r2SCAN+rVV10 run on 3-atom In cluster on Ru(0001), with a full layer of H in fcc hollows, lowest flat-lying form finished: shortest In-In distance in the cluster = 3.34 angstrom, shortest interatomic distance to H in the surface = 2.27 angstrom, cluster charge by Bader (QTAIM) partitioning = 1.28 e, Hirshfeld-partitioned net spin moment on the supported cluster = 0.0 Bohr magnetons, E_adh, frozen free-cluster reference (positive = bound) = 5.03 eV
r2SCAN+rVV10 run on a 5-atom In cluster on α-cristobalite SiO2(101) with 4.9 F per nm², lowest flat-lying form finished: shortest In-In distance in the cluster = 2.80 angstrom, shortest interatomic distance to F in the surface = 3.32 angstrom, cluster charge by Bader (QTAIM) partitioning = 0.20 e, Hirshfeld-partitioned net spin moment on the supported cluster = 1.0 Bohr magnetons, E_adh, frozen free-cluster reference (positive = bound) = 0.56 eV